Simulation summary

Compound	Symmetry	System	Functional	Remark	Result
Li₂Sn₂S₃	C2/m	-	r2SCAN+rVV10	-	calculated electronic band gap 0.4 eV
HfP	P-6m2	-	PBEsol	-	shear modulus G 88 GPa; modulus of elasticity 220 GPa
PbHf3O8	P2	-	HSE06	-	calculated electronic band gap 4.1 eV
MgSi₁₀N₁₄	P2₁/m	-	r2SCAN	-	shear modulus G 100 GPa; modulus of elasticity 250 GPa
Ta2Os4ZnSn	P4/mmm	-	HSE06	-	calculated electronic band gap 0.0 eV
AgIn₃Sb₂Te₂	P4̄m2	temperature: 300	HSE06	k-mesh untested	κph at room temperature along the most thermally conductive direction, from the BTE at the HSE06 level 4.05 W/m·K; direction-averaged LTC in the isotopically pure limit at room temperature (phonon BTE at the HSE06 level) 3.48 W/m·K; phonon thermal conductivity along a at room temperature from the BTE with HSE06 force constants 4.05 W/m·K; κL along b at room temperature (BTE, HSE06) 4.05 W/m·K; c-axis κl at room temperature obtained by solving the BTE at the HSE06 level 2.31 W/m·K
(C₂H₆)(CH₄)(HCl)₂(PBrF₂)	P1̄	(21̄0) face	r2SCAN+rVV10	perhaps lowered by a distortion	surface energy γ 0.1 J/m2
Sr₂HfO₄	P4₂/ncm	-	r2SCAN, of the electrons alone, at long wavelengths	-	double refraction 0.001; index of refraction (n) 1.939
Ge₄Si₅O₁₈	C2	-	HSE06	-	calculated electronic band gap 5.9 eV
LiTaRhIn	F4̄3m	-	r2SCAN	-	volume per atom 16 Å³/atom
Lu₂ZnS₄	P3̄m1	gap: HSE06, wavelength: 589, thickness: 500	an independent-particle absorption spectrum (r2SCAN+rVV10, shifted to HSE06's gap)	-	calculated absorption onset relative to the band gap 1.35 eV; optical constant n at 589 nm 2.54; Δn(589 nm) 0.001
ordered PtSe₀.₅S₀.₅	P4̄m2	-	HSE06	-	ΔEf -0.5 eV atom⁻¹
Mg₈Ru₅Os₃B₃₂	Pmm2	-	r2SCAN+rVV10	-	ρ 5.97 g cm⁻³; formation energy with respect to competing phases 59 meV atom⁻¹; energy of cohesion 5.92 eV atom⁻¹; DOS(EF) 0.26 per eV per atom
NiPtO₃	R3c	temperature: 300	HSE06	without scattering by spins	κph at room temperature along the most thermally conductive direction, from the BTE at the HSE06 level 50.55 W/m·K; direction-averaged LTC in the isotopically pure limit at room temperature (phonon BTE at the HSE06 level) 46.00 W/m·K; phonon thermal conductivity along a at room temperature from the BTE with HSE06 force constants 42.75 W/m·K; κL along b at room temperature (BTE, HSE06) 42.75 W/m·K; c-axis κl at room temperature obtained by solving the BTE at the HSE06 level 50.55 W/m·K
BaIn₂P₂	P6₃/mmc	start: r²SCAN, carriers: holes	G₀W₀@r2SCAN	-	minimum directional hole effective mass (G₀W₀) 0.08 m_e; G0W0 hole effective mass along the heaviest direction 0.43 m_e; assured m*_DOS,h (G₀W₀) 0.23 m_e; G₀W₀ valence-band complexity factor 1.5; assured hole complexity factor (G0W0) 1.5
CeZr₂GeO₈	I4̄2m	-	HSE06	-	calculated electronic band gap 3.5 eV